CsZnAuSe2 (Cmme), temperature: 900, carriers: electrons, doping: 19; r²SCAN; ratio of the best axis's peak power factor with electrons at 900 K by AMSET to the worst axis's at that doping 2.5; peak figure of merit with electrons at 900 K for an assumed lattice 0.62; electrons' deformation potential 2.6 eV; electronic permittivity, as AMSET was given it 5.3; static permittivity, as AMSET was given it 9.6; polar phonon's effective energy 12 meV